First-principles data

Compound; Symmetry; System; Theory; Remark; Result; measured
CoPdGe₂Si₂; #166; -; SevenNet-l3i5 (machine-learned potential); -; lowest optical phonon at the zone centre (negative if imaginary) 60.76 cm⁻¹; -
Li₂AgAl; #216; -; DFT-PBEsol; -; lowest optical phonon at the zone centre (negative if imaginary) 182.7 cm⁻¹; -
Cu₄ICl₃; #215; biaxial ε_∥ = -1%, (111) plane; DFT-PBEsol; -; lowest optical phonon at the zone centre (negative if imaginary) 32.06 cm⁻¹; -
alpha-diplatinum silicide; -; biaxial ε_∥ = +2.4%, (110) plane; PET-MAD-S 1.6 (machine-learned potential); doubtful; lowest optical phonon at the zone centre (negative if imaginary) 130.5 cm⁻¹; -
SnGeO₄; #109; +3% equibiaxial strain in (001), other strain components zero; DFT-PBEsol; -; lowest optical phonon at the zone centre (negative if imaginary) 67.21 cm⁻¹; -
Mg3ZnO4; Cmmm; -; DFT-PBEsol; -; "lowest optical phonon at the zone centre (negative if imaginary) 156.4 cm⁻¹; mean electronic relative permittivity 3.592"; -
CdMg₄O₅; #119; biaxial ε_∥ = -0.8%, (001) plane; DFT-PBEsol; -; "lowest optical phonon at the zone centre (negative if imaginary) 71.69 cm⁻¹; mean electronic relative permittivity 3.558; long-wavelength refractive index (mean over directions) 1.886"; -
PdNiZn₂; #47; [100]–[001] shear strain: +1.2%; DFT-PBE; -; lowest optical phonon at the zone centre (negative if imaginary) 124.6 cm⁻¹; -
RbLiNb₂O₆; #146; -; MACE-MPA-0 (machine-learned potential); -; lowest optical phonon at the zone centre (negative if imaginary) 68.32 cm⁻¹; -
Ge3Si; R3m; +3.6% shear strain between [0001] and [11-20]; DFT (LDA); -; lowest optical phonon at the zone centre (negative if imaginary) 64.94 cm⁻¹; -
TiHfCN; P4/mmm; -1% biaxial strain in the (001) plane; PET-MAD-S 1.6 (machine-learned potential); -; lowest optical phonon at the zone centre (negative if imaginary) 199.2 cm⁻¹; -
cubic BaTiO3; Pm-3m; -1.6% uniaxial strain along [110]; DFT-r2SCAN; -; lowest optical phonon at the zone centre (negative if imaginary) -240.7 cm⁻¹; -
NbNiSi; #216; under 6 GPa; DFT-PBEsol; -; lowest optical phonon at the zone centre (negative if imaginary) 278.1 cm⁻¹; -
ScInN₂; #123; under uniaxial strain of +1% in the [110] direction, other dimensions fixed; DFT-PBEsol; -; lowest optical phonon at the zone centre (negative if imaginary) 142.6 cm⁻¹; -
CdCl2-type NiCl2; R-3m; -; PET-OMat-S+D3(BJ) (machine-learned potential); -; lowest optical phonon at the zone centre (negative if imaginary) 169.0 cm⁻¹; -
rutile TiO2; P42/mnm; -; revPBE; -; "lowest optical phonon at the zone centre (negative if imaginary) -140.4 cm⁻¹; mean electronic relative permittivity 7.818; long-wavelength refractive index (mean over directions) 2.796"; electronic permittivity = 7.37 (rutile, weighted mean over directions), refractive index = 2.71 (rutile, at 500 nm)
GeSb₂S₄; #119; -; PET-OMat-S (machine-learned potential); -; lowest optical phonon at the zone centre (negative if imaginary) -168.7 cm⁻¹; -
CsNC; #38; -; DFT-r2SCAN; -; lowest optical phonon at the zone centre (negative if imaginary) 42.94 cm⁻¹; -
fluorite ceric oxide; -; uniaxial strain ε = -1% along [110]; PBE+D3(BJ); -; lowest optical phonon at the zone centre (negative if imaginary) 293.7 cm⁻¹; -
indium trifluoride; #164; under 12 GPa; DFT-PBEsol; -; lowest optical phonon at the zone centre (negative if imaginary) 151.4 cm⁻¹; -
SnPtS₄; #10; biaxial ε_∥ = -2.25%, (001) plane; PBE+D3(BJ); -; lowest optical phonon at the zone centre (negative if imaginary) 102.5 cm⁻¹; -
1T-platinum(IV) selenide; #164; biaxial ε_∥ = +2.4%, (0001) plane; PBE+D3(BJ); -; lowest optical phonon at the zone centre (negative if imaginary) 151.4 cm⁻¹; -
AlBNAs; R3m; -; DFT-PBE; -; lowest optical phonon at the zone centre (negative if imaginary) 157.1 cm⁻¹; -
4H-germanium; #194; -; DFT-PBEsol; -; lowest optical phonon at the zone centre (negative if imaginary) 46.69 cm⁻¹; -
aluminium nitride; -; -; DFT (LDA); -; lowest optical phonon at the zone centre (negative if imaginary) 238.5 cm⁻¹; -
cubic LaAlO3; Pm-3m; -; DFT-PBEsol; -; lowest optical phonon at the zone centre (negative if imaginary) 150.6 cm⁻¹; -
Zn₄S₂SeTe; #156; -; PET-OMat-S (machine-learned potential); -; lowest optical phonon at the zone centre (negative if imaginary) 38.13 cm⁻¹; -
TiTaMoAl; #216; -; EAM (force field); -; lowest optical phonon at the zone centre (negative if imaginary) 135.4 cm⁻¹; -
OsRuAs₄; #10; uniaxial strain ε = +0.75% along [001]; PET-MAD-S 1.6 (machine-learned potential); -; lowest optical phonon at the zone centre (negative if imaginary) 131.4 cm⁻¹; -
Ag₂SnBr₆; #225; -; DFT-PBE; -; lowest optical phonon at the zone centre (negative if imaginary) -81.78 cm⁻¹; -
TiYAl₂O₆; #164; -; SevenNet-0 (machine-learned potential); -; lowest optical phonon at the zone centre (negative if imaginary) 106.8 cm⁻¹; -
VWO₅; #107; -; SevenNet-l3i5 (machine-learned potential); -; lowest optical phonon at the zone centre (negative if imaginary) -434.6 cm⁻¹; -